First-principles data

Crystal; Symmetry; Method; Calculated band gap [eV]
YScAl2N4; Pmm2; HSE; 1.83